When a neutral Cu-on-Se antisite in SrScCuSeTe2 in Cmcm (36-atom cell) is calculated with r²SCAN (remark: doubtful), the total spin magnetic moment of the cell is 0.249 μ_B and the maximum local spin moment is 0.027 μ_B.
When KSnFBr2 in #11 is calculated with PET-MAD-S 1.6+D3(BJ) (machine-learned potential), the ΔE_f is -1.93 eV per atom.
When HfNbPt14 in #65 is calculated with PBEsol, the density of states within about 0.4 eV of the Fermi energy is 0.870 states/eV per atom and the excess enthalpy over a mechanical mixture of I4/mmm HfPt7 and I4/mmm NbPt7 is -0.455 meV atom⁻¹.
When Cl on the Te site (Cl_Te) in Pd6SnTe2 in #157 (substitution level 1/12) is calculated with PBEsol, the density of states within about 0.4 eV of the Fermi energy is 0.433 states/eV per atom.
We ran PET-OMat-S (machine-learned potential) on CaPdAuAg in #119 and found that its ΔE_f is -0.49 eV per atom.
We ran r2SCAN+rVV10 on the (100) surface of HfCoSi in #129 (11.1 Å slab) and found that its work function φ is 4.15 eV.
We ran HSE06+D3(BJ) on Se on the Te site (Se_Te) (site 2 of 2) in BiTe2Br4 in #2 (substitution level 1/8) and found that its calculated largest eigenvalue gap in the neighborhood of the Fermi level is 1.411 eV and its calculated occupied-unoccupied gap is 1.411 eV.
When Ag2Cu7 in #148 is calculated with PBEsol, the V/N is 12.6 Å^3/atom.